DFT results

r2SCAN predicts that Ti₂AlC (P6₃/mmc) (MAX phase, uniaxial tension along [101̄0], all other stress components relaxed) (remark: past the first instability in r2SCAN) has a ρv² of the slowest elastic wave at 15% elongation of 43.9 GPa and a ρv² of the slowest elastic wave at 17.5% elongation of 22.2 GPa.
PBE0-D3(BJ)//ωB97X-D3(BJ) gives electron-impact cracking of Cr(CO)₄(PH₃) gas to Cr(CO)₃(PH₃)⁺ + CO + 2e⁻ (remark: not checked against measurements; a ground state's spin is unsure) a thermochemical onset at 0 K of 8.01 eV.